r2SCAN+rVV10 predicts that an O dangling bond (backed by one Si) with added H near the interface of amorphous SiO2 on monolayer MoS2 (0.5 Å into the amorphous SiO2 from interface 1) (remark: one site in one model; a lower structure may be missing; the same calculation in HSE06 missed its lab check) has a binding energy (positive if bound) relative to interstitial H 5.1 Å into the amorphous SiO2 (Fermi level at mid-gap of monolayer MoS2) of 3.36 eV and a binding energy (positive if bound) relative to interstitial H 5.1 Å into the amorphous SiO2 (Fermi level at the CBM of monolayer MoS2) of 3.08 eV.